Calculated properties

Q: What does r2SCAN+rVV10 give for the band of the Ge-H stretch of GeH bonded to three Si (one mode per cell) at the reacting site after the step SiH4(g) → SiH3* + H* (at neighbouring atoms of two dimers in one row (bare Ge and bare Ge)) on clean 2×1-reconstructed Si(001) surface (2.4 nm² supercell) (remark: the product may have lower forms)?
A: The average bond length for the stretching mode is 1.541 Å and the longitudinal Cartesian force constant between the bonded atoms is 14.9 eV/Å².

Q: What does rev-vdW-DF2 give for the band of the Si-O stretch of OH bonded to Si (mixed with the bend of OH bonded to Si; motion of the slab's own bonds; 4 modes per cell) at the reacting site before the step O-H* + Hf(MeCp)2Me(OMe) → O-Hf(MeCp)2(OMe)* + CH4 on (101)-oriented alpha-cristobalite SiO2 with 4.9 Q3 Si-OH surface sites per nm² (1.6 nm² supercell)?
A: The average bond length for the stretching mode is 1.644 Å.